Relaxed structures from a DFT study of these cases:
- bis(ethylcyclopentadienyl)ruthenium adsorbed on a full inhibitor layer of CF3C2H4SH (bound by CF3C2H4SH → C3H4SF3* + ½ H2; 5.6 per nm²) on bare TiN(100)
- the reaction Ru(EtCp)2 → C14H17Ru* + H* (by C-H scission, on the surface's metal atoms; Ru(EtCp)2 = bis(ethylcyclopentadienyl)ruthenium) at a full inhibitor layer of CF3C2H4SH (bound by CF3C2H4SH → C3H4SF3* + ½ H2; 5.6 per nm²) on bare TiN(100)
- the reaction [C3H4F3S]* + Ru(EtCp)2 → EtCp* + [C3H4F3S]Ru(EtCp) (Ru(EtCp)2 = bis(ethylcyclopentadienyl)ruthenium) at a full inhibitor layer of CF3C2H4SH (bound by CF3C2H4SH → C3H4SF3* + ½ H2; 5.6 per nm²) on bare TiN(100)
- bis(ethylcyclopentadienyl)ruthenium adsorbed on a full inhibitor layer of CF3C2H4SH (bound by CF3C2H4SH → C3H4SF3* + ½ H2; 5.6 per nm²), less one molecule per cell, on bare TiN(100)
- the reaction [C3H4F3S]* + Ru(EtCp)2 → EtCp* + [C3H4F3S]Ru(EtCp) (Ru(EtCp)2 = bis(ethylcyclopentadienyl)ruthenium) at a full inhibitor layer of CF3C2H4SH (bound by CF3C2H4SH → C3H4SF3* + ½ H2; 5.6 per nm²), less one molecule per cell, on bare TiN(100)

They can include metastable forms and reference structures, such as a clean host or a free molecule. Learned potentials proposed many of the starting structures, and made any amorphous part.

A slab (C41F27H54N80RuS9Ti80), relaxed in r2SCAN+rVV10 with the first 80 atoms held:
292
Lattice="13.3585 0 0 0 13.3585 0 0 0 32.5" pbc="T T F"
N 0 0 6
N 6.679 0 6
Ti 4.676 0.668 6
Ti 11.355 0.668 6
N 2.672 1.336 6
N 9.351 1.336 6
Ti 0.668 2.004 6
Ti 7.347 2.004 6
N 5.343 2.672 6
N 12.023 2.672 6
Ti 3.34 3.34 6
Ti 10.019 3.34 6
N 1.336 4.008 6
N 8.015 4.008 6
Ti 6.011 4.676 6
Ti 12.691 4.676 6
N 4.008 5.343 6
N 10.687 5.343 6
Ti 2.004 6.011 6
Ti 8.683 6.011 6
N 0 6.679 6
N 6.679 6.679 6
Ti 4.676 7.347 6
Ti 11.355 7.347 6
N 2.672 8.015 6
N 9.351 8.015 6
Ti 0.668 8.683 6
Ti 7.347 8.683 6
N 5.343 9.351 6
N 12.023 9.351 6
Ti 3.34 10.019 6
Ti 10.019 10.019 6
N 1.336 10.687 6
N 8.015 10.687 6
Ti 6.011 11.355 6
Ti 12.691 11.355 6
N 4.008 12.023 6
N 10.687 12.023 6
Ti 2.004 12.691 6
Ti 8.683 12.691 6
Ti 0 0 8.112
Ti 6.679 0 8.112
N 4.676 0.668 8.112
N 11.355 0.668 8.112
Ti 2.672 1.336 8.112
Ti 9.351 1.336 8.112
N 0.668 2.004 8.112
N 7.347 2.004 8.112
Ti 5.343 2.672 8.112
Ti 12.023 2.672 8.112
N 3.34 3.34 8.112
N 10.019 3.34 8.112
Ti 1.336 4.008 8.112
Ti 8.015 4.008 8.112
N 6.011 4.676 8.112
N 12.691 4.676 8.112
Ti 4.008 5.343 8.112
Ti 10.687 5.343 8.112
N 2.004 6.011 8.112
N 8.683 6.011 8.112
Ti 0 6.679 8.112
Ti 6.679 6.679 8.112
N 4.676 7.347 8.112
N 11.355 7.347 8.112
Ti 2.672 8.015 8.112
Ti 9.351 8.015 8.112
N 0.668 8.683 8.112
N 7.347 8.683 8.112
Ti 5.343 9.351 8.112
Ti 12.023 9.351 8.112
N 3.34 10.019 8.112
N 10.019 10.019 8.112
Ti 1.336 10.687 8.112
Ti 8.015 10.687 8.112
N 6.011 11.355 8.112
N 12.691 11.355 8.112
Ti 4.008 12.023 8.112
Ti 10.687 12.023 8.112
N 2.004 12.691 8.112
N 8.683 12.691 8.112
Ti 4.668 0.68 10.233
Ti 11.365 0.664 10.235
Ti 0.659 2.017 10.231
Ti 7.348 1.99 10.224
Ti 3.333 3.326 10.232
Ti 10.003 3.335 10.219
Ti 5.999 4.686 10.232
Ti 12.701 4.654 10.24
N 10.689 5.346 10.24
Ti 2.015 6.022 10.22
Ti 8.669 6.006 10.21
N 13.355 6.678 10.241
Ti 4.69 7.342 10.22
Ti 11.344 7.371 10.228
Ti 0.682 8.691 10.211
Ti 7.353 8.696 10.241
Ti 3.338 10.035 10.232
Ti 10.028 10.004 10.231
Ti 6.02 11.341 10.224
Ti 12.68 11.361 10.239
Ti 2.007 12.678 10.224
Ti 8.68 12.704 10.237
N 0.006 0.005 10.273
N 2.66 1.332 10.268
N 9.358 1.337 10.268
N 5.346 2.677 10.267
N 12.013 2.671 10.267
N 1.34 4.015 10.264
N 7.999 4.002 10.259
N 4 5.339 10.265
N 6.685 6.687 10.268
N 2.687 8.024 10.261
N 9.345 8.01 10.269
N 5.341 9.348 10.268
N 12.033 9.356 10.272
N 1.329 10.688 10.266
N 8.028 10.692 10.272
N 4.017 12.028 10.268
N 10.679 12.02 10.27
N 6.67 13.353 10.267
Ti 10.688 5.345 12.229
N 8.698 5.951 12.239
Ti 13.351 6.672 12.234
N 4.705 7.292 12.25
N 0.709 8.629 12.236
N 11.38 0.614 12.288
N 4.638 0.73 12.293
N 7.371 1.947 12.264
N 0.629 2.072 12.292
N 3.368 3.283 12.28
N 9.969 3.401 12.261
N 5.974 4.742 12.287
N 1.984 6.079 12.256
N 7.322 8.742 12.309
N 10.056 9.951 12.279
N 3.312 10.078 12.301
N 6.044 11.295 12.257
N 12.659 11.414 12.305
N 2.034 12.63 12.255
N 8.647 12.759 12.284
Ti 0.02 0.005 12.373
Ti 2.65 1.319 12.37
Ti 9.384 1.357 12.365
Ti 5.359 2.681 12.369
Ti 12.007 2.681 12.378
Ti 1.346 4.014 12.369
Ti 7.972 3.987 12.361
N 12.686 4.681 12.43
Ti 3.975 5.333 12.356
Ti 6.717 6.692 12.37
N 11.357 7.345 12.381
Ti 2.714 8.038 12.357
Ti 9.348 7.995 12.388
Ti 5.329 9.334 12.38
Ti 12.052 9.347 12.378
Ti 1.313 10.67 12.377
Ti 8.047 10.692 12.372
Ti 4.031 12.026 12.37
Ti 10.67 12.011 12.379
Ti 6.657 13.345 12.37
S 1.493 0.402 14.52
S 10.864 1.921 14.535
S 6.78 3.125 14.516
S 2.658 4.49 14.517
S 8.265 7.097 14.529
S 4.193 8.413 14.53
S 0.176 9.745 14.51
S 9.498 11.212 14.528
S 5.481 12.439 14.516
H 1.475 6.565 14.699
H 9.658 3.977 14.97
H 5.525 5.108 15.103
H 8.212 13.19 15.065
H 4.138 0.961 15.209
H 0.132 2.251 15.212
F 12.325 6.734 15.187
H 7.142 9.114 15.247
H 12.217 11.646 15.18
H 2.937 10.347 15.256
H 0.022 4.453 15.428
C 1.746 5.773 15.409
C 10.297 3.314 15.564
C 8.903 12.546 15.618
C 4.878 0.325 15.7
C 0.89 1.641 15.706
C 6.159 4.405 15.652
C 7.775 8.368 15.738
C 3.62 9.645 15.743
C 12.893 10.96 15.697
H 11.174 3.875 15.878
H 9.767 13.144 15.9
H 5.728 0.943 15.98
H 1.727 2.28 15.981
H 7.025 4.95 16.021
C 0.508 5.187 16.076
H 2.408 6.221 16.146
H 8.689 8.866 16.066
H 4.497 10.196 16.079
H 0.381 11.532 16.07
H 8.558 2.406 16.437
H 4.475 3.285 16.405
C 12.848 6.25 16.354
H 11.273 9.74 16.428
H 7.255 11.514 16.533
H 12.745 0.405 16.625
H 6.072 7.352 16.601
H 2.002 8.476 16.551
H 3.35 12.47 16.609
C 9.527 2.782 16.766
C 5.384 3.75 16.785
C 12.166 10.233 16.821
C 8.216 11.935 16.829
C 0.291 0.938 16.915
C 7.051 7.723 16.911
C 2.933 8.928 16.897
C 4.268 12.979 16.905
H 0.757 4.692 17.015
F 0.016 7.298 17.012
F 11.809 5.811 17.076
H 10.06 1.96 17.247
H 5.98 2.982 17.283
F 8.889 5.006 17.307
F 4.29 5.788 17.337
H 7.624 6.887 17.313
H 3.568 8.139 17.305
H 12.798 9.475 17.283
H 8.811 11.133 17.267
H 4.946 12.234 17.326
H 0.985 0.218 17.354
F 11.221 12.317 17.436
F 7.341 0.684 17.47
F 12.438 2.869 17.528
F 3.222 1.636 17.561
F 1.867 10.913 17.637
F 6.156 9.785 17.66
C 9.273 3.814 17.834
C 4.971 4.724 17.854
C 11.73 11.158 17.924
C 7.949 12.92 17.936
C 3.906 0.561 18.025
C 13.254 1.894 18.005
C 2.578 9.83 18.047
C 6.837 8.678 18.051
F 6.023 5.239 18.515
F 0.942 2.534 18.561
F 10.349 4.073 18.592
F 8.002 9.112 18.577
F 9.061 13.338 18.563
F 4.972 1.047 18.679
F 8.292 3.418 18.667
F 3.655 10.306 18.693
F 10.758 10.604 18.678
F 12.73 11.502 18.747
F 4.163 4.161 18.762
F 1.818 9.187 18.949
F 7.141 12.394 18.871
F 3.118 13.323 18.936
F 12.59 1.279 18.994
H 1.473 5.947 19.045
F 6.132 8.122 19.046
H 11.736 7.195 19.258
H 0.015 5.048 19.454
C 0.822 5.652 19.882
H 7.991 6.065 20.031
C 12.389 7.546 20.042
H 9.505 6.981 20.146
H 2 3.909 20.402
C 0.23 6.892 20.473
C 8.734 6.466 20.722
H 11.409 9.442 20.723
C 12.216 8.735 20.815
H 9.785 4.595 20.905
C 1.631 4.821 20.869
H 2.496 5.376 21.237
H 8.233 7.211 21.344
C 0.793 7.694 21.517
C 9.343 5.348 21.559
H 1.016 4.549 21.729
C 13.31 8.826 21.725
H 1.71 7.487 22.045
H 8.546 4.839 22.115
Ru 12.173 7.009 22.148
H 0.121 9.621 22.434
H 11.842 4.102 22.469
C 10.383 5.791 22.538
C 11.552 5.049 22.9
H 9.597 7.725 23.35
C 10.358 6.961 23.362
C 12.24 5.752 23.933
C 11.499 6.937 24.221
H 13.146 5.436 24.425
H 11.747 7.676 24.966

A slab (C41F27H54N80RuS9Ti80), relaxed in r2SCAN+rVV10 with the first 80 atoms held:
292
Lattice="13.3585 0 0 0 13.3585 0 0 0 32.5" pbc="T T F"
N 0 0 6
N 6.679 0 6
Ti 4.676 0.668 6
Ti 11.355 0.668 6
N 2.672 1.336 6
N 9.351 1.336 6
Ti 0.668 2.004 6
Ti 7.347 2.004 6
N 5.343 2.672 6
N 12.023 2.672 6
Ti 3.34 3.34 6
Ti 10.019 3.34 6
N 1.336 4.008 6
N 8.015 4.008 6
Ti 6.011 4.676 6
Ti 12.691 4.676 6
N 4.008 5.343 6
N 10.687 5.343 6
Ti 2.004 6.011 6
Ti 8.683 6.011 6
N 0 6.679 6
N 6.679 6.679 6
Ti 4.676 7.347 6
Ti 11.355 7.347 6
N 2.672 8.015 6
N 9.351 8.015 6
Ti 0.668 8.683 6
Ti 7.347 8.683 6
N 5.343 9.351 6
N 12.023 9.351 6
Ti 3.34 10.019 6
Ti 10.019 10.019 6
N 1.336 10.687 6
N 8.015 10.687 6
Ti 6.011 11.355 6
Ti 12.691 11.355 6
N 4.008 12.023 6
N 10.687 12.023 6
Ti 2.004 12.691 6
Ti 8.683 12.691 6
Ti 0 0 8.112
Ti 6.679 0 8.112
N 4.676 0.668 8.112
N 11.355 0.668 8.112
Ti 2.672 1.336 8.112
Ti 9.351 1.336 8.112
N 0.668 2.004 8.112
N 7.347 2.004 8.112
Ti 5.343 2.672 8.112
Ti 12.023 2.672 8.112
N 3.34 3.34 8.112
N 10.019 3.34 8.112
Ti 1.336 4.008 8.112
Ti 8.015 4.008 8.112
N 6.011 4.676 8.112
N 12.691 4.676 8.112
Ti 4.008 5.343 8.112
Ti 10.687 5.343 8.112
N 2.004 6.011 8.112
N 8.683 6.011 8.112
Ti 0 6.679 8.112
Ti 6.679 6.679 8.112
N 4.676 7.347 8.112
N 11.355 7.347 8.112
Ti 2.672 8.015 8.112
Ti 9.351 8.015 8.112
N 0.668 8.683 8.112
N 7.347 8.683 8.112
Ti 5.343 9.351 8.112
Ti 12.023 9.351 8.112
N 3.34 10.019 8.112
N 10.019 10.019 8.112
Ti 1.336 10.687 8.112
Ti 8.015 10.687 8.112
N 6.011 11.355 8.112
N 12.691 11.355 8.112
Ti 4.008 12.023 8.112
Ti 10.687 12.023 8.112
N 2.004 12.691 8.112
N 8.683 12.691 8.112
Ti 4.67 0.68 10.231
Ti 11.362 0.664 10.229
Ti 0.659 2.021 10.234
Ti 7.352 1.991 10.223
Ti 3.339 3.327 10.217
Ti 10.005 3.336 10.224
Ti 6.006 4.683 10.221
Ti 12.7 4.664 10.243
N 10.689 5.346 10.244
Ti 2.009 6.026 10.224
Ti 8.67 6.005 10.214
Ti 4.69 7.341 10.213
Ti 11.352 7.366 10.247
Ti 0.675 8.685 10.226
Ti 7.352 8.695 10.237
Ti 3.332 10.037 10.231
Ti 10.027 10 10.231
Ti 6.019 11.343 10.221
Ti 12.68 11.359 10.241
Ti 2.007 12.678 10.223
Ti 8.678 12.705 10.236
N 0.006 0.006 10.271
N 2.66 1.331 10.26
N 9.358 1.337 10.269
N 5.351 2.676 10.266
N 12.014 2.674 10.27
N 1.342 4.017 10.269
N 8.003 4.002 10.262
N 4.003 5.341 10.252
N 6.685 6.686 10.26
N 13.356 6.679 10.252
N 2.683 8.025 10.263
N 9.346 8.007 10.275
N 5.337 9.349 10.263
N 12.031 9.353 10.279
N 1.326 10.687 10.266
N 8.027 10.692 10.268
N 4.016 12.03 10.266
N 10.678 12.018 10.27
N 6.67 13.355 10.267
N 3.366 3.274 12.229
Ti 10.689 5.345 12.235
N 11.381 0.614 12.271
N 4.64 0.731 12.294
N 7.369 1.952 12.266
N 0.632 2.075 12.289
N 9.973 3.397 12.276
Ti 1.364 4.026 12.348
N 5.981 4.734 12.285
Ti 4.007 5.335 12.35
N 8.699 5.953 12.25
N 1.997 6.071 12.272
Ti 13.355 6.665 12.284
N 4.706 7.29 12.252
N 0.704 8.639 12.272
N 7.317 8.747 12.296
N 10.051 9.949 12.266
N 3.305 10.087 12.287
N 6.042 11.298 12.255
N 12.653 11.42 12.292
N 2.029 12.635 12.258
N 8.648 12.757 12.292
Ti 0.021 0.016 12.362
Ti 2.654 1.319 12.364
Ti 9.385 1.35 12.371
Ti 5.363 2.679 12.37
Ti 12.008 2.682 12.38
Ti 7.978 3.987 12.372
N 12.691 4.673 12.416
Ti 6.698 6.685 12.371
N 11.352 7.342 12.416
Ti 2.705 8.031 12.351
Ti 9.328 7.988 12.387
Ti 5.329 9.341 12.36
Ti 12.051 9.35 12.389
Ti 1.308 10.676 12.385
Ti 8.041 10.695 12.369
Ti 4.03 12.032 12.367
Ti 10.664 12.007 12.371
Ti 6.657 13.346 12.37
S 1.539 0.468 14.514
S 10.872 1.822 14.528
S 3.017 4.396 14.463
S 8.041 7.069 14.522
S 4.163 8.463 14.497
S 9.478 11.127 14.513
S 5.489 12.441 14.519
S 6.829 3.106 14.552
F 0.298 6.552 14.627
S 0.136 9.89 14.563
H 0.318 2.438 15.148
H 12.244 11.896 15.095
H 4.165 0.977 15.213
H 9.577 3.771 15.16
H 6.722 8.988 15.179
H 2.844 10.358 15.204
H 8.161 13.04 15.181
H 5.667 5.079 15.347
H 2.546 6.611 15.257
C 4.884 0.32 15.708
C 1.029 1.783 15.662
C 10.247 3.083 15.686
C 2.596 5.627 15.719
C 7.411 8.315 15.695
H 10.042 8.566 15.744
C 3.56 9.693 15.693
C 12.908 11.231 15.656
C 8.886 12.391 15.679
C 6.321 4.335 15.811
H 1.925 2.354 15.9
H 10.512 6.886 15.91
H 0.428 11.802 15.946
H 5.738 0.92 16.01
F 12.342 5.525 16.002
C 0.171 6.128 15.958
H 8.262 8.903 16.033
H 4.417 10.283 16.007
H 9.745 12.993 15.96
H 11.1 3.643 16.056
H 7.235 4.838 16.128
H 11.691 8.178 16.115
H 1.017 4.225 16.193
C 10.669 7.883 16.315
C 1.292 5.252 16.404
H 3.417 5.651 16.426
H 8.543 2.026 16.45
H 1.99 8.485 16.52
H 12.816 0.704 16.636
H 5.763 7.225 16.569
H 11.214 10.272 16.559
H 7.331 11.207 16.57
H 3.308 12.493 16.562
H 4.654 3.274 16.683
F 0.136 7.254 16.669
C 9.51 2.373 16.815
C 0.402 1.175 16.903
C 6.728 7.636 16.873
C 2.906 8.966 16.86
C 12.186 10.654 16.867
C 8.254 11.699 16.878
C 4.239 12.96 16.886
C 5.64 3.631 16.979
H 10.07 1.503 17.161
H 1.046 0.417 17.349
H 6.221 2.764 17.297
H 7.334 6.819 17.265
H 3.562 8.199 17.279
H 12.746 9.83 17.315
H 8.915 10.94 17.301
H 4.888 12.179 17.286
F 7.235 0.367 17.534
F 12.651 3.172 17.512
H 1.338 5.357 17.491
F 1.817 10.946 17.541
F 11.332 12.772 17.498
F 3.332 1.664 17.601
F 5.879 9.72 17.606
F 9.056 4.525 17.717
C 10.323 7.925 17.806
C 3.898 0.51 18.039
C 0.086 2.173 17.985
C 9.271 3.222 18.038
H 9.4 7.363 17.965
C 6.476 8.577 18.022
C 2.507 9.871 17.994
C 11.924 11.644 17.969
C 7.897 12.638 18.001
F 4.592 5.5 18.053
H 10.108 8.947 18.126
C 5.456 4.461 18.229
H 11.301 5.174 18.329
F 1.17 2.786 18.497
F 13.025 12.034 18.624
F 8.199 2.802 18.735
F 6.599 5.016 18.673
C 11.374 7.372 18.72
F 7.607 8.954 18.65
F 3.544 10.351 18.694
F 8.963 13.107 18.668
F 4.961 0.865 18.772
F 10.307 3.202 18.892
C 11.742 5.996 18.862
F 1.702 9.23 18.862
F 11.081 11.132 18.89
F 7.095 12.046 18.902
F 3.011 13.298 18.874
F 12.791 1.605 19.005
F 5.675 8.031 18.95
F 4.957 3.72 19.225
C 12.204 8.12 19.621
C 12.779 5.895 19.838
H 12.167 9.188 19.771
H 13.255 4.982 20.165
H 8.081 6.562 20.344
C 13.062 7.213 20.311
Ru 10.971 6.724 20.755
C 8.829 6.553 21.123
H 0.441 7.479 21.052
H 9.322 4.378 21.32
C 9.483 5.395 21.643
H 9.04 8.718 21.653
C 9.336 7.692 21.818
C 10.389 5.825 22.66
C 10.309 7.25 22.772
H 11.035 5.187 23.244
H 11.231 9.082 23.321
C 11.024 8.106 23.767
H 11.992 7.655 24.002
H 9.246 8.754 24.834
C 10.208 8.286 25.05
H 10.01 7.322 25.521
H 10.739 8.913 25.766
